[r2SCAN+D3(BJ)-ATM] ZrTa2AlC2 (P63/mmc, No. 194), neutral missing Al atom (VAl), 48-atom cell, from the pure elements: formation energy E_f = 3.57 eV
[r2SCAN+D3(BJ)] BSe (P-3m1), sheet, 3 layers: average electron effective mass = 0.34 m₀
[HISS+SOC] BaLa3 (R-3m): density of states within about 0.2 eV of the Fermi energy = 1.335 states/eV per atom, mean magnitude of the group velocity on the Fermi surface = 2.827 10⁵ m/s
[r2SCAN meta-GGA] Ti4GaC2S (P-6m2, No. 187), neutral missing S atom (VS), 32-atom cell: average outward displacement of the defect's nearest neighbors = 0.013 Å, maximum host-atom displacement = 0.043 Å
[DD-PBE0] Mg4TiSiO8 (C2/m, No. 12), Bi at the Si position (BiSi), 1 in 4 (remark: doubtful): calculated largest energy gap near the Fermi level = 2.168 eV
[PBEsol+DMFT] Rh2Ga2Ge(10-10) (P-3m1, No. 164), 3.6 Å film: max. long-lived d moment (PM state) = 0.045 μ_B, instantaneous d-shell moment (maximum over sites) = 1.167 μ_B, effective mass enhancement = 1.072
[HSE06 hybrid DFT] FePt3Ni4(010) (Immm, No. 71), 5.6 Å film (remark: doubtful: it includes the strain energy of another functional's geometry): surface energy per unit area = 1.90 J m-2
[r2SCAN meta-GGA] Ca2PtPdSn4 (Amm2, No. 38), neutral missing Pt atom (VPt), 32-atom cell: average outward displacement of the defect's nearest neighbors = -0.054 Å, maximum host-atom displacement = 0.113 Å
[TM] Co4Ni (Immm), (010) surface, 3.5 Å film: density of states within about 0.2 eV of the Fermi energy = 1.024 states/eV per atom, spin polarisation near the Fermi level = -69.25 %, maximum local spin moment = 1.846 μ_B
[r2SCAN+SOC] MgRh6SiAs3 (P-6m2, No. 187), Cd at the Mg position (CdMg), 25% Cd: density of states within about 0.4 eV of the Fermi energy = 0.437 states/eV per atom
[DFT (PBEsol)] InGa4NAs4 (Cm), (010) surface, 3.9 Å film: calculated lowest direct bandgap = 1.874 eV
[r2SCAN meta-GGA] Ag3Te2 (P2, No. 3), In at the Ag position (InAg) (10-fold site), 1 in 18: density of states within about 0.4 eV of the Fermi energy = 0.413 states/eV per atom
[MN12-SX] Ca2Pd3Ag (R-3m): density of states within about 0.4 eV of the Fermi energy = 0.297 states/eV per atom
[r2SCAN+rVV10+SOC] Hf4NiGe4 (C2/m), W substituting for Hf (14-fold site), 1 in 12 (remark: doubtful: it includes the strain energy of another functional's geometry): energy of substitution = 2.43 eV
[DFT (PBEsol)] NiCu4Al2 (R3m, No. 160): density of states within about 0.4 eV of the Fermi energy = 0.421 states/eV per atom
[AM05] Rh4CuNiAl6 (C2/m) (remark: doubtful: it includes the strain energy of another functional's geometry): formation energy per atom = -0.85 eV atom⁻¹
[r2SCAN meta-GGA] InGaAl2P4 (P2221, No. 17), neutral P-on-In antisite (PIn), 32-atom cell, from the pure elements: formation energy E_f = 2.72 eV
[SevenNet-0 (machine-learned potential)] AcHO2 (P21/m), (100) surface, 4.3 Å film: surface energy per unit area = 0.44 J m-2
[DFT (PBEsol)] GaAl3N2P2 (P3m1, No. 156): elastic constant C44 = 42.66 GPa, νH = 0.304, empirically estimated Vickers hardness = 7.766 GPa, longitudinal acoustic velocity (polycrystalline average) = 7.475 km/s, vt (polycrystal) = 3.965 km/s, elastic-constant Debye temperature TD = 531.8 K
[HSE06 hybrid DFT] B4P2AsSb(010) (Cm, No. 8), 5.0 Å film: surface energy per unit area = 1.53 J m-2
[HSE06 hybrid DFT] NbIrCo4 (F-43m, No. 216), neutral missing Co atom (VCo), 24-atom cell (remark: doubtful: the cells may be in different spin or electronic states, so their differences needn't come from the stated change): density of states within about 0.4 eV of the Fermi energy = 0.355 states/eV per atom, spin polarisation near the Fermi level = -45.05 %, total spin moment ms of the cell = 30.48 μ_B
[MS-PBEl] HfVCo4 (F-43m, No. 216), neutral missing Co atom (Va_Co), 24-atom cell: density of states within about 0.4 eV of the Fermi energy = 1.005 states/eV per atom, spin polarisation near the Fermi level = 16.18 %
[HSE12s] Ba2TlNbO6 (C2/m, No. 12): calculated largest energy gap near the Fermi level = 3.807 eV, calculated E_gap (HOMO-LUMO) = 3.807 eV
[WC] MgHgBeS3(11-20) (P3m1, No. 156), 3.9 Å film: ionisation energy = 5.93 eV
[MACE-MPA-0 (machine-learned potential)] Zr4NiCu (P4/mcc, No. 124), neutral missing Cu atom (VCu), 24-atom cell, from the pure elements: formation energy E_f = 1.32 eV
[DFT (PBEsol)] ordered Sr0.2Ca0.8O(010) (C2/m, No. 12), 5.1 Å film: ionisation energy = 3.25 eV
[HSE06 hybrid DFT] ZrCoZn4 (Pmma, No. 51): bulk modulus = 112 GPa
[r2SCAN meta-GGA] YSc4O (Cmcm, No. 63), In at the Y position (InY), 1 in 4: ⟨dNN⟩ (dopant site, 11-fold coordination) = 3.226 Å
[r2SCAN+SOC] Sc4HfAl2(10-11) (R-3m, No. 166), 8.2 Å film: density of states within about 0.2 eV of the Fermi energy = 1.380 states/eV per atom
[r2SCAN meta-GGA] MgY3Zn4 (R-3m, No. 166): length of lattice vector a = 4.913 Å, lattice parameter c = 24.53 Å
[DFT (PBEsol)] YScAuAg(110) (F-43m, No. 216), 9.8 Å film: density of states within about 0.2 eV of the Fermi energy = 0.966 states/eV per atom
[BEEF-vdW] LaNi4Si (Cmmm, No. 65), Zr at the La position (ZrLa), 1 in 6 (remark: doubtful: it includes the strain energy of another functional's geometry): energy of substitution = 0.20 eV